DFT results

Within RPBE ΔSCF on r2SCAN+rVV10 geometries, a surface Co atom (bonded to 9 Co, and to C and O of the adsorbate; level with the adsorbate-free surface's top heavy atom; one of 3 alike) beside the adsorbed product of the step CCTBA → CO* + C11H10Co2O5* (CCTBA dissociates at its Co-C bond) on bare Co(0001) slab (coverage = 1.19/nm2) (remark: its lab check passed, but had no case like this; the product may have lower forms; about the mean of a spin-split line) is found to have a core-level Co 2p3/2 binding-energy shift (relative to the substrate's own line) of -0.13 eV.

Within PBEsol ΔSCF on r2SCAN+rVV10 geometries, a surface Co atom (bonded to 7 Si, and to P of the adsorbate; 2.0 Å below the adsorbate-free surface's top heavy atom) beside reacted PCl3 (split into P (on Co and Si), 2 × Cl (on Si) and Cl (on Co and Si)) on bare CoSi2(111), ending in a Si-Co-Si trilayer (coverage 0.91 per nm²) (remark: its lab check passed, but had no case like this; other products may be lower) is found to have a core-level Co 2p3/2 binding-energy shift (relative to the substrate's own line) of -0.04 eV.